Al-site S at the [1$\bar{1}$0] symmetric tilt Σ3 (112) grain boundary in CsCl-type IrAl, on the most open Al site of the GB, 1 solute/0.88 nm²
functional: r2SCAN
remark: not checked against measurements
impurity segregation energy with respect to a substitutional lattice site in bulk IrAl (negative if bound): -1.10 eV

amorphous indium gallium zinc oxide with an atomic ratio of In:Ga:Zn = 4:1:1, In atom (bonded to 6 O at 2.06 to 2.54 Å), defect-free, melt-quenched sample 1
functional: r2SCAN
remark: such values missed their lab check, which had only other elements; a learned potential made the glass
¹¹⁵In quadrupolar coupling constant C_Q: -206 MHz
electric-field-gradient (EFG) asymmetry η: 0.22